Calculated properties

MgCdS2 [P4/mmm] / LDA / calculated band gap: 0.00 eV
GeSi<sub>7</sub> [I-42m], +3% (001) biaxial strain / revTPSS / volume: 20.9 Å³/atom